| Crystal | System | Method | Remark | Initial-state O 1s binding energy relative to the average for oxygen in the defect-free film [eV] | Initial-state ΔBE(O 1s) vs. the same atom without the defect [eV] |
|---|---|---|---|---|---|
| amorphous gallium zinc oxide with an atomic Ga:Zn ratio of 2:1 | O atom (bonded to 2 Ga and 1 Zn; 3.35 Å from the defect) at interstitial H (charge +1; as a hydroxyl; nearest metals Zn at 2.4 Å, Ga at 2.4 Å, Ga at 2.6 Å, Zn at 2.6 Å and Ga at 2.8 Å) | r²SCAN | not checked against measurements; a learned potential made the glass; includes a lasting rearrangement of the glass; without the cell's charged background, about 0.2 eV higher per unit of positive charge; with the core hole its sign may differ | -0.37 | -0.01 |
| amorphous In-Ga oxide (In:Ga = 1:1) | O atom (bonded to 2 In and 1 Ga; 2.98 Å from the defect) at an O vacancy holding one H (charge -1; as H on metal; the missing O was bonded to 3 In and 1 Ga; nearest metals In at 1.6 Å, Ga at 1.7 Å, In at 2.4 Å, In at 2.4 Å and Ga at 3.6 Å) | r²SCAN | not checked against measurements; a learned potential made the glass; metals trap two of the electrons, and in HSE06 such forms are almost never as stable as charge +1; without the cell's charged background, about 0.2 eV higher per unit of positive charge; with the core hole its sign may differ | -0.25 | 0.11 |
| amorphous InGaZnO_x (In/Ga/Zn molar ratio 1/4/1) | O atom (bonded to 2 In and 1 Ga; 2.60 Å from the defect) at interstitial H (charge -1; as a hydroxyl; nearest metals Ga at 2.4 Å, Ga at 2.5 Å, In at 2.5 Å, Ga at 3.3 Å and Ga at 3.5 Å) | r²SCAN | not checked against measurements; a learned potential made the glass; the structure isn't a minimum in HSE06; metals trap two of the electrons, and in HSE06 such forms are almost never as stable as charge +1; includes a lasting rearrangement of the glass; without the cell's charged background, about 0.2 eV higher per unit of positive charge; with the core hole its sign may differ | -0.46 | -0.16 |
| amorphous indium gallium oxide with an atomic In:Ga ratio of 1:5 | O atom (bonded to 3 Ga; 3.18 Å from the defect) at interstitial H (charge -1; as H on metal; nearest metals Ga at 1.5 Å, Ga at 3.0 Å, Ga at 3.0 Å, Ga at 3.2 Å and Ga at 3.3 Å) | r²SCAN | not checked against measurements; a learned potential made the glass; usually not the lowest form at this charge; without the cell's charged background, about 0.2 eV higher per unit of positive charge; with the core hole its sign may differ | 0.09 | -0.22 |
| amorphous InGaZnO_x (In/Ga/Zn molar ratio 10/1/1) | O atom (bonded to 4 In; 3.54 Å from the defect) at interstitial H (charge +1; as a hydroxyl; nearest metals Zn at 2.5 Å, In at 2.8 Å, In at 2.9 Å, In at 3.0 Å and In at 3.0 Å) | r²SCAN | not checked against measurements; a learned potential made the glass; the structure isn't a minimum in HSE06; includes a lasting rearrangement of the glass; without the cell's charged background, about 0.2 eV higher per unit of positive charge; with the core hole its sign may differ | 0.11 | 0.15 |
| amorphous InGaZnO_x (In/Ga/Zn molar ratio 1/1/2) | O atom (bonded to 1 In, 1 Ga and 1 Zn; 3.13 Å from the defect) at interstitial H (charge -1; as H on metal; nearest metals Zn at 1.6 Å, In at 1.9 Å, Ga at 2.5 Å, Ga at 3.0 Å and Ga at 3.4 Å) | r²SCAN | not checked against measurements; a learned potential made the glass; usually not the lowest form at this charge; includes a lasting rearrangement of the glass; without the cell's charged background, about 0.2 eV higher per unit of positive charge; with the core hole its sign may differ | -0.57 | -0.06 |
| a-InGaZnO₄ (cooling rate 270 K/ps) | O atom (bonded to 2 In and 1 Zn; 2.98 Å from the defect) at two interstitial H from a split H2 (charge 0; as one H on metal and a hydroxyl; the metals nearest to either H are Zn at 1.7 Å, In at 2.1 Å, Zn at 2.5 Å, Zn at 2.5 Å and In at 2.7 Å) | r²SCAN | not checked against measurements; a learned potential made the glass; with the core hole its sign may differ | -0.22 | 0.23 |
| amorphous InGaZnO_x (In/Ga/Zn molar ratio 1/3/6) | O atom (bonded to 1 Ga and 3 Zn; 3.55 Å from the defect) at an O vacancy (charge +2; the missing O was bonded to 2 Ga and 2 Zn; nearest metals Zn at 2.1 Å, Ga at 2.5 Å, Zn at 2.5 Å, Ga at 3.3 Å and Ga at 3.3 Å) | r²SCAN | not checked against measurements; a learned potential made the glass; includes a lasting rearrangement of the glass; without the cell's charged background, about 0.2 eV higher per unit of positive charge; with the core hole its sign may differ | -0.30 | -0.41 |